First-principles data

crystal  symmetry  case  functional  remark  formation energy [eV per atom]
FeCu4Se4  I-42m  -  r2SCAN  -  -0.28
HfZrSn2Se8  P-1  -  vdW-DF-C09  -  -0.83
Sr2CdTeO6  C2/m  -  LDA  doubtful: it includes the strain energy of another functional's geometry  -2.32
Nb8Se3S  I4mm  -  HSE06+D3(BJ)  -  -0.72
Y2GeMoO8  I-4  -  PBEsol  -  -2.74
TaNb3W4  Pmmm  -  HSE06  -  -0.05
Ba4CuAu3As4  Imm2  -  GAM  doubtful: it includes the strain energy of another functional's geometry  -0.56
SiSbTe3  R-3  2D form, 1 layer thick  rVV10  -  0.01
TaMoRh8  Cmmm  -  vdW-DF-cx  -  -0.15
LaCuHf2N4  Cmcm  -  vdW-DF3-opt2  doubtful: it includes the strain energy of another functional's geometry  -1.53
FeCo2Ni  P3m1  -  r2SCAN  -  0.02
Sc5Sb3S  P63/mcm  -  MS0  doubtful: it includes the strain energy of another functional's geometry  -1.21